Simulation summary

compound & symmetry & system & theory & formation enthalpy [eV] \\
\hline
In3Ga3As2Sb4 & P3m1 & neutral In vacancy (site 1 of 3), 36-atom cell, from the pure elements & MACE-MPA-0 (machine-learned potential) & 1.12 \\